Computed values

ordered Ba₀.₅Sr₀.₅PdSiGe₂ (Amm2) by HSE12+SOC (remark: doubtful: it includes the strain energy of another functional's geometry) -> enthalpy of mixing ΔH_mix from the I4mm end members BaPdSiGe₂ and SrPdSiGe₂ 1.844 meV atom⁻¹